Simulation summary

| formula | space group | method | result |
|---|---|---|---|
| Ag₅Zn₂Al₂ | P1̄, no. 2 | r2SCAN | ΔHf -0.01 eV per atom |
| BaAgIn₂Sn | Imm2, no. 44 | r2SCAN | unscreened intraband plasma energy 3.83 eV; smallest eigenvalue of the unscreened plasma frequency tensor 2.93 eV; lowest volume plasmon energy Ep 10.81 eV; solar absorptance at zero transmittance 44 %; T_vis of a 10 nm film 19 %; bandwidth of hyperbolic dispersion 0.00 eV |